DFT results

When MoPd8 (space group I4/mmm) is calculated with vdW-DF-cx (remark: doubtful: the average over energy may be far from the value at the Fermi level itself, and can even change the other way), the density of states within about 0.2 eV of the Fermi level is 0.907 states/eV per atom.